Computed values

| Compound | Space group | Functional | Result |
|---|---|---|---|
| tetragonal CdSiAs2 | P-42c, #112 | a calculation of effective masses (r2SCAN on HSE06's structure, without spin-orbit coupling) | distance from the holes' edge to the other spin's 0.00 eV; mean mass of the heavier carrier in r2SCAN 0.26 mₑ |
| monoclinic ordered Sn0.5Ge0.5I2 | P2/m, #10 | a calculation of effective masses (r2SCAN on HSE06+D3's structure, without spin-orbit coupling) | distance from the holes' edge to the other spin's 0.00 eV |
| Y2Bi4O9 | C222 | a calculation of effective masses (r2SCAN on HSE06's structure, without spin-orbit coupling) | distance from the holes' edge to the other spin's 0.00 eV |
| Ba2HfSnO6 | I4/mmm | a calculation of effective masses (r2SCAN on HSE06's structure, without spin-orbit coupling) | distance from the holes' edge to the other spin's 0.00 eV |
| orthorhombic SrSnO3 | Imma, #74 | a calculation of effective masses (r2SCAN on HSE06's structure, without spin-orbit coupling) | distance from the holes' edge to the other spin's 0.00 eV |
| Sr2SeS | R-3m | a calculation of effective masses (r2SCAN on HSE06's structure, without spin-orbit coupling) | distance from the holes' edge to the other spin's 0.00 eV |
| GaSn2TaO6 | R3 | a calculation of effective masses (r2SCAN on HSE06's structure, without spin-orbit coupling) | distance from the holes' edge to the other spin's 0.00 eV |
| tetragonal BaSrSnO4 | I4mm, #107 | a calculation of effective masses (r2SCAN on HSE06's structure, without spin-orbit coupling) | distance from the holes' edge to the other spin's 0.00 eV |
| tetragonal Li5Al3Si2P2 | P4_2/nmc, #137 | a calculation of effective masses (r2SCAN on HSE06's structure, without spin-orbit coupling) | distance from the holes' edge to the other spin's 0.00 eV; mean mass of the heavier carrier in r2SCAN 0.45 mₑ |
| orthorhombic ordered CdSe0.5S0.5 | Pmc2_1, #26 | a calculation of effective masses (r2SCAN on HSE06's structure, without spin-orbit coupling) | distance from the holes' edge to the other spin's 0.00 eV; mean mass of the heavier carrier in r2SCAN 1.02 mₑ |
| orthorhombic BiAlTeO6 | Pna2_1, #33 | a calculation of effective masses (r2SCAN on HSE06's structure, without spin-orbit coupling) | distance from the holes' edge to the other spin's 0.00 eV |
| HgZnI4 | P21/m | a calculation of effective masses (r2SCAN on HSE06+D3's structure, without spin-orbit coupling) | distance from the holes' edge to the other spin's 0.00 eV |